Calculated properties

Compound & Symmetry & Case & Method & Remark & Result & experiment \\
\hline
sphalerite zinc telluride & - & - & MS2 & - & calculated Eg (direct) 1.609 eV & band gap 2.26 eV (298 K) \\
SrPbTi2O6 & P4/mmm & -2% biaxial strain in the (001) plane & PBE & doubtful & directionally averaged hole effective mass (harmonic mean) 1.428 m_0 & - \\